Simulation summary

Compound  Symmetry  Method  Average distance between Bi and its 4 nearest neighbours [angstrom]  Average distance between As and its 4 nearest neighbours [angstrom]
Ba2Mg4BiAs3  Cm  PBEsol  2.886  2.730